Computed values

Q: What does r2SCAN meta-GGA give for LiGdSe2 (R-3m, No. 166)?
A: The elastic constant (C11) is 95.4 GPa, the elastic constant (C12) is 27.2 GPa, the elastic constant (C13) is 20.5 GPa, the elastic constant (C33) is 65.5 GPa, the elastic constant (C44) is 17.8 GPa and the elastic constant (C14) is -3.7 GPa.